First-principles data

Formula, Space group, System, Theory, Remark, Result, experiment
InGa3S4, P3m1, -, HSEsol, -, calculated energy band gap 2.02 eV, -
PtCrO2, C2/m, +3% uniaxial strain along [001], PBE, -, net spin moment 0.00 Bohr magnetons per atom, -
L10 NiCu, -, -2.4% biaxial strain in the (001) plane, PET-OMat-S (machine-learned potential), without LO-TO splitting, top zone-centre optical mode 281 cm⁻¹, -
Pb2ZrRuO6, R3m, -, SevenNet-0 (machine-learned potential), without LO-TO splitting, top zone-centre optical mode 713 cm⁻¹, -
In2CO, P4/mmm, -1% biaxial strain in the (001) plane, PBE+D4, -, average band velocity magnitude at E_F 8.101 10⁵ m/s, -
CdZn3STe3, Pm, +1% biaxial strain in the (001) plane, Stillinger-Weber (force field), -, elastic strain energy 1.561 meV per atom; mean in-plane stress σ_∥ (positive = tensile) 0.895 GPa, -
AgAuS, Cmcm, -, PBEsol, -, lattice parameter a 4.461 Å; unit cell dimension b 7.170 Å; unit cell dimension c 7.461 Å; mass density 9.377 g/cm3; avg. NN distance r_NN 2.387 Å; d_min(Ag–first shell) 2.419 Å, AgAuS (petrovskaite): density = 9.44 g/cm³ (X-ray density)
wurtzite SiGe, P63mc, -, PBE, -, calculated energy band gap 0.39 eV, "Si0.5Ge0.5 (alloy, amorphous): optical gap = 1.43 eV (film, hydrogenated a-Si,Ge:H, about 50 at.% Ge, magnetron sputtered, Tauc plot)"
SnGeS2, Pmn21, +3% shear strain between [001] and [010], LDA, -, reciprocal of the direction-averaged inverse hole effective mass 0.322 mₑ, -
RuCo2PtSi8, P4/mmm, -, MACE-MPA-0 (machine-learned potential), -, G_H 34.66 GPa; polycrystalline Young's modulus (Hill) 97.19 GPa; second-order elastic constant C11 217.1 GPa; second-order elastic constant C12 119.9 GPa; second-order elastic constant C13 153.9 GPa; second-order elastic constant C33 199.2 GPa, -
MnBi2P2I2, R-3m, "-1.5% biaxial strain in the (0001) plane, other dimensions held", LDA, doubtful, density of states N(E) averaged over approximately E_F ± 0.2 eV 0.400 states/eV per atom; spin polarisation near the Fermi level -12.63 %, -
GdPtPdAs2, P4/nmm, -, PBE+U, -, formation enthalpy -0.76 eV atom⁻¹, -
MoN, F-43m, -, r2SCAN, -, density of states N(E) averaged over approximately E_F ± 0.2 eV 1.008 states/eV per atom; average band velocity magnitude at E_F 3.971 10⁵ m/s, -
WSn3S7Se, P3m1, -, rev-vdW-DF2, -, density of states N(E) averaged over approximately E_F ± 0.4 eV 0.210 states/eV per atom, -
open-framework elemental silicon (Si24), Cmcm, -2.4% uniaxial strain along [010], PBEsol, doubtful: the gap is so narrow that the bands may be inverted, average electron effective mass 0.32 mₑ, unstrained Si (phase not stated): electron mass = 0.19 m_e (smallest effective mass)
Zn2AsBr, R3m, "+2.25% uniaxial strain along [11-20], other dimensions held", LDA, -, lowest optical-branch frequency at the BZ center (negative for an imaginary mode) 39.90 cm⁻¹, -
TaMoSn2S8, Pmm2, -0.5% biaxial strain in the (010) plane, rev-vdW-DF2, -, mean atomic volume 21.6 Å³ per atom, -
AgCuZn2, P4/mmm, +4.5% uniaxial strain along [110], MACE-MPA-0 (machine-learned potential), -, mean atomic volume 14.7 Å³ per atom, -
Fe5Pt2Ni4Ag, Pmm2, -, EAM (force field), -, mean atomic volume 12.2 Å³ per atom, -
LaCuOSe, P4/nmm, +2% biaxial strain in the (110) plane, MACE-MPA-0 (machine-learned potential), -, elastic strain energy 5.380 meV per atom; mean in-plane stress σ_∥ (positive = tensile) 2.310 GPa, -
HfZr3O8, C2/c, -, PBE, -, formation enthalpy -3.45 eV atom⁻¹, -
ZnSnO2, P4/nmm, -, PBE+D3(BJ), -, mass density 6.048 g/cm3; avg. NN distance r_NN 2.079 Å; lattice parameter a 3.885 Å; unit cell dimension c 7.862 Å; average Zn-site bond length (4 nearest neighbors) 2.021 Å, -
3R-MoSSe, R3m, -, PBE+D3(BJ), -, calculated E_g (direct) 1.653 eV, -
Mn6IrGe4, R-3m, -, PBE, -, lattice parameter a 5.158 Å; unit cell dimension c 19.60 Å, -